DFT results

Crystal  Space group  System  Functional  Remark  Result
Ca2Mg3Ag  P6_3/mmc  -  LDA  -  electronic density of states near the Fermi level (within about 0.4 eV) 0.641 states/eV per atom
TiPt6Ga  P4/mmm  neutral helium in an interstitial position (He_i), 32-site supercell  vdW-DF3-opt1  -  electronic density of states near the Fermi level (within about 0.4 eV) 0.467 states/eV per atom
HfZr4MoN6  P3m1  zirconium-site lead (Pb_Zr) (site 1 of 4), 1/16 substitution  r2SCAN+SOC  doubtful: it includes the strain energy of another functional's geometry  substitution energy E_sub 6.08 eV
YRhAu2  P4/mmm  neutral antisite rhodium on the gold sublattice (Rh_Au), 32-atom host supercell, chemical potentials taken from the elemental phases  r2SCAN  -  E_form -0.18 eV
HfMn6Sn6 (10-11) surface  P6/mmm  t_film = 4.1 Å  AM05  -  workfunction 4.27 eV
CrV2S4  P-1  vanadium-site cobalt (Co_V), 1/8 substitution  PBEsol  -  substitution energy E_sub 1.86 eV
ordered In0.8Ga0.2P0.2As0.8 (010) surface  Cm  t_film = 6.3 Å  r2SCAN+rVV10  -  ionization energy 5.21 eV
ScPd2Pb  Fm-3m  -  rMS-RPBEl  -  electronic density of states near the Fermi level (within about 0.4 eV) 0.460 states/eV per atom
Mo3ReS6Se2  Imm2  molybdenum-site vanadium (next to 6 S), 1/6 substitution  LDA  -  electronic density of states near the Fermi level (within about 0.4 eV) 0.281 states/eV per atom
TaTi4C5 (001) surface  I4/m  t_film = 6.5 Å  r2SCAN+SOC  -  electronic density of states near the Fermi level (within about 0.2 eV) 0.183 states/eV per atom
Ta3Cu2  I4/mmm  neutral Cu vacancy, 25-atom cell  LDA  -  electronic density of states near the Fermi level (within about 0.4 eV) 0.607 states/eV per atom
RuIr3 (10-10) surface  P6_3/mmc  t_film = 9.4 Å  SG4  -  theoretical band gap E_g 0.00 eV
orthorhombic BaTiO3  -  titanium-site chromium (Cr_Ti), 1/8 substitution  HSE06  -  substitution energy E_sub 4.55 eV
HfTi5N6  P4/mmm  -  HSE06  -  electronic density of states near the Fermi level (within about 0.4 eV) 0.326 states/eV per atom
La2Al2Se  -  (11-20) film, about 9 Å thick (on the ordered crystal's own axes)  PBEsol  -  unit cell dimension a 7.567 angstrom; unit-cell edge length b 8.201 angstrom; ⟨d_NN⟩ 2.815 angstrom; distance between the outermost atomic planes 6.719 angstrom
Co2Al5  P6_3/mmc  aluminum-site tin (Sn_Al) (next to 6 Al and 6 Co), 1/20 substitution  r2SCAN  -  substitution energy E_sub 2.18 eV